Computed values

Compound  Symmetry  System  Method  D(E) averaged from about 0.2 eV below to about 0.2 eV above E_F [states/eV per atom]  Average in-plane stress (tensile positive) [GPa]
V5Pd  C2/m  (001)-plane biaxial strain: -2.25%  r2SCAN meta-GGA  0.810  -7.519